DFT results

Formula	Symmetry	Case	Theory	Result
tetragonal InZnSc₂	P4/mmm	+4.5% shear, axes [100] and [001]	SevenNet-l3i5 (machine-learned potential)	energy relative to the unstrained cell 3.564 meV/atom; shear stress 1.244 GPa
zinc-blende BeSe	F-43m	+2.4% biaxial strain in the (111) plane, other dimensions held	AM05	energy relative to the unstrained cell 11.54 meV/atom; mean in-plane stress, positive in tension 4.295 GPa
rhombohedral strontium carbonate (SrCO₃)	R3m	uniaxial strain ∥ [0001]: +0.75%	r2SCAN	energy relative to the unstrained cell -0.008 meV/atom; uniaxial stress, positive in tension 0.315 GPa
wurtzite BeO	P63mc	-2.25% uniaxial strain along [0001]	PBEsol	energy relative to the unstrained cell 5.100 meV/atom; uniaxial stress, positive in tension -10.17 GPa
rhombohedral GaAl₃InCuO₈	R3m	-1% (0001) biaxial strain	PET-MAD-S 1.6 (machine-learned potential)	energy relative to the unstrained cell 2.050 meV/atom; mean in-plane stress, positive in tension -3.366 GPa
β-silicon nitride	P6₃/m	+1.12% shear, axes [0001] and [11-20]	GFN1-xTB (tight binding)	energy relative to the unstrained cell 0.318 meV/atom; shear stress 0.804 GPa
monoclinic BiSbSeTe₂	P2/m	under uniaxial strain of +1.5% in the [010] direction, other dimensions fixed	LDA	energy relative to the unstrained cell 1.730 meV/atom; uniaxial stress, positive in tension 1.240 GPa
rhombohedral Al₂Sc₃N₅	R-3m	+1% (0001) biaxial strain	PBEsol	energy relative to the unstrained cell 3.353 meV/atom; mean in-plane stress, positive in tension 5.274 GPa